| compound | space group | case | theory | result |
|---|---|---|---|---|
| CdSc$_{2}$O$_{4}$ | #227 | (100) surface | r2SCAN meta-GGA | surface energy 1.27 J/m2 |
| cubic pyrochlore calcium pyrotantalate | - | - | r2SCAN meta-GGA | incompressibility 164 GPa |
| Cs4Fe3AuAl3H18 | P2/m | (110) surface, no spin | r2SCAN+rVV10 | surface energy 0.25 J/m2 |
| Lu2WO6 | P2/c | - | HSE06 hybrid DFT | computed direct band gap 4.75 eV |